The reaction O-H* + Ru(tmm)(CO)3 → O-Ru(CO)3(tmm·H)* (Ru(tmm)(CO)3 = tricarbonyl(trimethylenemethane)ruthenium) at a full inhibitor layer of (dimethylamino)dimethyl(3,3,3-trifluoropropyl)silane (bound by SiMe2(C2H4CF3)(NMe2) + H* → SiC5H10F3* + C2H7N; 0.7 per nm²) on methylated amorphous SiO2 with 2.8 Si-CH3/nm² and 1.4 OH/nm² (model of SiOCH) (surface cell area 1.45 nm², p = 10 Pa) was studied in transition-state theory on optB88-vdW//r²SCAN+rVV10 (remark: not checked against measurements; an unconfirmed saddle; includes a rearrangement of the surface; one patch of a glass that a learned potential made; the product can fall back, so it assumes a further step that takes 1 s; the slab may have a lower form; with estimated vibrations), where its log10 of net reaction events per site per second at 150 °C, disregarding competing reactions equals -19.1, its log10 of net reaction events per site per second at 250 °C, disregarding competing reactions equals -18.1 and its log10 of net reaction events per site per second at 350 °C, disregarding competing reactions equals -17.4.
The reaction [C6H5O]* + MoO2Cl2 → Cl* + [C6H5O]MoO2Cl at a full inhibitor layer of phenol (bound by phenol → C6H5O* + H*; 1.7 per nm²) on amorphous Si3N4 with 4.3 NH2 and 4.3 NH per 100 Å² of surface (surface cell area 1.16 nm², p = 10 Pa) was studied in transition-state theory on optB88-vdW//r²SCAN+rVV10 (remark: not checked against measurements; its edge-sharing tetrahedra may be unusually reactive; one patch of a glass that a learned potential made; the slab has a lower form; with estimated vibrations), where its log10 of net reaction events per site per second at 250 °C, disregarding competing reactions equals -6.9, its log10 of net reaction events per site per second at 400 °C, disregarding competing reactions equals -5.0 and its log10 of net reaction events per site per second at 550 °C, disregarding competing reactions equals -4.1.
Within transition-state theory on optB88-vdW//r²SCAN+rVV10, the reaction Hf(MeCp)2Me(OMe) → Hf(MeCp)2(OMe)* + Me* (Hf(MeCp)2Me(OMe) = methoxo(methyl)bis(methylcyclopentadienyl)hafnium) at a full inhibitor layer of (dimethylamino)trimethylsilane (bound by SiMe3(NMe2) → SiC5H14N* + ½ H2; 1.9 per nm²) on clean (0001) surface of ruthenium (surface cell area 1.57 nm², p = 10 Pa) (remark: not checked against measurements; a product has no bond to the surface, and might desorb; from a constrained structure, not a true saddle; the inhibitors move aside, over an unknown barrier; the product can fall back, so it assumes a further step that takes 1 s; the top may be a constrained point on the way into the layer; with estimated vibrations) is found to have a log10 of net reaction events per site per second at 150 °C, disregarding competing reactions of -17.6, a log10 of net reaction events per site per second at 250 °C, disregarding competing reactions of -17.7 and a log10 of net reaction events per site per second at 350 °C, disregarding competing reactions of -17.7.